{"compound": "TaFe4Zn", "space_group": "#216", "method": "HISS", "density of states within about 0.4 eV of the Fermi level [states/eV per atom]": 0.486, "spin polarisation near the Fermi level [%]": -38.99, "largest spin moment on one atom [μB]": 2.781}
{"compound": "SrSnN2", "space_group": "#122", "method": "PET-OMat-S (machine-learned potential)", "elastic constant C11 [GPa]": 202.5, "elastic constant C12 [GPa]": 59.06, "elastic constant C13 [GPa]": 57.00, "elastic constant C33 [GPa]": 74.84, "elastic constant C44 [GPa]": 49.03, "highest zone-centre vibration of the computed cell [cm⁻¹]": 622.8}